Formula, Space group, System, Theory, Density of states within about 0.4 eV of the Fermi level [states/eV per atom]
Hf₃TiN₄, "Cmmm, #65", "neutral titanium monovacancy, 32-atom supercell", mBEEF, 0.296
HfZrNi₄, "F4̄3m, #216", "neutral zirconium monovacancy, 24-atom supercell", PBEsol, 0.818